Simulation summary

RPBE gives the (1 0 0) surface of Zr3NiBi7 (Pnma) an adsorption energy of H by RPBE of 0.20 eV. RPBE predicts that the (0 0 1) surface of Mn10RhPd33I2 (Amm2) (slab: large) has an adsorption energy of H by RPBE of -0.10 eV, an adsorption energy of CO by RPBE of -0.02 eV and an adsorption energy of H less that of CO by RPBE of -0.09 eV. RPBE gives the (0 0 1) surface of Th2As3S (P21/m) an adsorption energy of H by RPBE of 0.27 eV, an adsorption energy of OH by RPBE of -0.23 eV and an adsorption energy of H less that of OH by RPBE of 0.50 eV. RPBE predicts that the (1 0 0) surface of Sr2Ni2GeP (Cmc21) has an adsorption energy of H by RPBE of -0.17 eV. RPBE gives the (10-14) surface of MgHfZr4N6 (P-3m1) (slab: large) an adsorption energy of H by RPBE of -0.28 eV. RPBE predicts that the (0 0 1) surface of CrFe2Pt4 (C2/m) (slab: large) has an adsorption energy of H by RPBE of -0.25 eV, an adsorption energy of O by RPBE of 1.16 eV and an adsorption energy of H less that of O by RPBE of -1.41 eV. RPBE gives the (122) surface of Mn3CuAl3Si (Amm2) (slab: large) an adsorption energy of H by RPBE of -0.40 eV, an adsorption energy of N by RPBE of -0.38 eV and an adsorption energy of H less that of N by RPBE of -0.02 eV. RPBE gives the (001) surface of Ir4SnSb3 (Pmmn) (slab: large) an adsorption energy of H by RPBE of -0.36 eV, an adsorption energy of S by RPBE of -0.24 eV and an adsorption energy of H less that of S by RPBE of -0.12 eV.